Compound, System, Method, Remark, Result
(101) surface of α-cristobalite SiO2 with a single-silanol density of 4.9 nm⁻², "C atom (in C4H11O2Si; bonded to 3 H and C; one of 2 alike) of the adsorbed product of the step O-Si(OEt)3* → O-SiH(OEt)2* + MeCH=O (earlier: Si(OEt)4 binds at O-H and loses OEt as EtOH), coverage 0.61 per nm²", HSE06 ΔSCF on r²SCAN+rVV10 geometries, not checked against measurements; the product may have lower forms, C 1s XPS binding-energy shift relative to C bonded to 3 H and C in gaseous TEOS 0.14 eV
bare β-Si3N4(10-10), "C atom (bonded to 3 H and O) of intact adsorbed MeOH, coverage 0.76 per nm²", HSE06 ΔSCF on r²SCAN+rVV10 geometries, "not checked against measurements; less sure, as electrons probably drifted into a level that the hole pulls down", C 1s XPS chemical shift from C bound to 3 H and one O in gaseous methanol 1.53 eV
fluorinated monoclinic HfO2(001) surface with 7.6 bridging F atoms per nm², "C atom (bonded to 2 H and C) of intact adsorbed C2H4, coverage 0.95 per nm²", PBEsol ΔSCF on r²SCAN+rVV10 geometries, "not checked against measurements; one of several forms of this termination; the surface is metastable, as it has a lower form", C 1s core-electron binding energy shift (ΔCEBE) relative to C bound to 2 H and C in an isolated C2H4 molecule -0.23 eV
bare GaN(10-10), "C atom (bonded to 3 H and Si; one of 3 alike) of intact adsorbed SiMe3Cl, coverage 1.01 per nm²", PBEsol ΔSCF on r²SCAN+rVV10 geometries, "not checked against measurements; at best metastable, as a reacted form is lower", C 1s XPS chemical shift vs. C bonded to 3 H and one Si in gas-phase TMCS -0.54 eV
SiO2/4H-SiC(1-100) interface, added C atom (bonded to 3 C at 1.41 to 1.55 Å; 0.9 Å into the 4H-SiC from the interface) at interstitial C (charge 0; 0.9 Å into the 4H-SiC from the interface) in a stack, HSE06 ΔSCF, atoms' shifts narrowly missed their lab check; one small model of the interface; includes a wider rearrangement of the stack; atoms move off their sites, C 1s core-level shift relative to the mean binding energy inside defect-free 4H-SiC 2.46 eV
bare Co(0001) slab, "C atom (bonded to H and 2 C, and to 2 Co of the surface; one of 2 alike) of intact adsorbed RuCp2, coverage 1.19 per nm²", RPBE ΔSCF on r²SCAN+rVV10 geometries, "not checked against measurements; partly dissociated, with a bond stretched by over 18%; at best metastable, as a reacted form is lower", "vacuum-referenced C 1s binding-energy shift (work function of the adsorbate-free surface added) vs. C bonded to H, 2 C and Ru in gas-phase bis(cyclopentadienyl)ruthenium -0.93 eV"
bare monoclinic ZrO2(-111), "C atom (bonded to N and 3 C; one of 2 alike) of intact adsorbed SiH2(NHtBu)2, coverage 0.75 per nm²", PBEsol ΔSCF on r²SCAN+rVV10 geometries, not checked against measurements, core-level C 1s binding-energy shift (relative to C bonded to N and 3 C in gaseous SiH2(NHtBu)2) -0.40 eV
adsorbate-free Ge(100) with buckled Ge-Ge dimers in a p(2×2) arrangement, "C atom (bonded to H, C and N; C-C 1.36 Å, C-N 1.38 Å) of intact adsorbed pyrrole, coverage 0.78 per nm²", r²SCAN ΔSCF on r²SCAN+rVV10 geometries, "not checked against measurements; less sure, as electrons probably drifted into a level that the hole pulls down", "core-level C 1s binding-energy shift (relative to C bonded to H, N and C in gaseous pyrrole) -0.37 eV; final-state (screening) part of the C 1s shift (relative to C bonded to H, N and C in gaseous pyrrole) -2.02 eV"
bare (0001) surface of α-Al2O3, "C atom (bonded to O and Co; C-O 1.14 Å, C-Co 1.78 Å; one of 3 alike) of intact adsorbed dicobalt hexacarbonyl tert-butylacetylene, coverage 0.73 per nm²", HSE06 ΔSCF on r²SCAN+rVV10 geometries, "not checked against measurements; a bond of the surface opens; less sure, as electrons probably drifted into a level that the hole pulls down", "core-level C 1s binding-energy shift (relative to C bonded to O and Co in gaseous CCTBA, a mean over 6 such atoms) -0.05 eV"
"bare Si(111), with adatoms and rest atoms (2×2)", "C atom (bonded to H and 2 C; one of 2 alike) of intact adsorbed pyridine, coverage 0.65 per nm²", PBEsol ΔSCF on r²SCAN+rVV10 geometries, not checked against measurements; the real surface's full reconstruction is left out, "core-level C 1s binding-energy shift (relative to C bonded to H and 2 C in gaseous pyridine, the lower in binding energy of 2 such) -1.87 eV"
monoclinic Ga2O3, "Li–C defect pair (Li_i–C_O), charge -1, on the O site with 4 Ga at 1.87 to 2.07 Å, atom: C with 4 Ga at 1.89 to 1.98 Å and 1 Li at 2.21 Å, part of the defect", HSE06 ΔSCF on r²SCAN geometries, such values missed their lab check, C 1s core-level binding energy shift relative to interstitial C in charge state +4 -11.88 eV
bare Al(111) slab, "C atom (in C11H10Co2O5; bonded to O and Co; one of 5 alike) of the adsorbed product of the step CCTBA → CO* + C11H10Co2O5* (CCTBA dissociates at its Co-C bond), coverage 0.91 per nm²", PBEsol ΔSCF on r²SCAN+rVV10 geometries, not checked against measurements; the product may have lower forms, "core-level C 1s binding-energy shift (relative to C bonded to O and Co in gaseous CCTBA, a mean over 6 such atoms, after adding the adsorbate-free surface's work function) -2.55 eV"